Q: What does r2SCAN on HSE06 geometries give for N on O's site next to Sc on Hf's site in monoclinic HfO2 (P21/c) (charge -1, spin 1/2, on the O site with 4 Hf at a mean 2.20 Å, about C1 symmetry, nucleus: Hf with 6 O at 2.03 to 2.29 Å and 1 N at 2.13 Å, 2.13 Å from the atom with the most spin) (remark: this charge is never the stable one)?
A: The Voronoi spin population of the atom is -0.006 electrons.